DFT results

β-K₂Te₂ was studied in r²SCAN+rVV10, where its shear modulus equals 7 GPa and its Young's modulus equals 19 GPa.
Within r2SCAN meta-GGA, NiSr₈ (I4̄m2, tetragonal) is found to have a density of 2.77 g/cm³, a cohesive energy of 2.07 eV/atom and a states at Fermi level of 0.63 per eV per atom.
Within r²SCAN+U, Al₂CeLaO₆ (R32, rhombohedral) is found to have an energy of formation of -3.70 eV per atom.
CoK₂O₂ (P2₁2₁2₁, orthorhombic) was studied in r2SCAN meta-GGA, where its density equals 3.14 g/cm³ and its cohesive energy equals 3.74 eV/atom.
WZn₃Pb₃Si₂O₁₂F₂ (P321, trigonal) was studied in HSE06 hybrid DFT, where its energy of formation equals -2.03 eV per atom.
Within r2SCAN meta-GGA, V₂RuO₆ (P4₂/mnm, tetragonal) is found to have a net moment of 0.00 μB per atom.
Within r²SCAN+U, FeO (P2, monoclinic) is found to have a largest altermagnetic splitting of 0.35 eV, a mean altermagnetic splitting of 0.070 eV and a lead of the best altermagnetic order over the best other of 6.5 meV per magnetic atom.
CsH4 (P63/m) was studied in r2SCAN meta-GGA, where its calculated band gap equals 2.76 eV.
Rb4Ni3RhO8 (Amm2) was studied in r2SCAN meta-GGA (remark: the magnetic order is undecided), where its largest atomic moment equals 1.24 μB, its magnetisation equals 0.00 T and its lead of parallel spins over the best other order equals -1 meV per magnetic atom.
CuYS₂ (Pnma, orthorhombic) was studied in r²SCAN+rVV10, where its net moment equals 0.00 μB per atom.
Nb5S8 (R3m) was studied in DFT (PBE), where its largest atomic moment equals 0.58 μB, its magnetisation equals 0.05 T, its size of the spin polarisation at Fermi level equals 96 % and its lead of parallel spins over the best other order equals 6 meV per magnetic atom.
MgMn₂B₂O₆ (P2₁2₁2, orthorhombic) (transition: Néel) was studied in r²SCAN+U fit to orders, Monte Carlo, where its Néel temperature by the fit to orders equals 27 K.